Compound, Space group, Case, Functional, d(N–W) at the defect [Å]
2H-moly disulfide, #194, "W-N pair (W_Mo–N_S), 2H phase, experimental lattice parameters, -1 charge state, Cs symmetry", HSE06, 1.990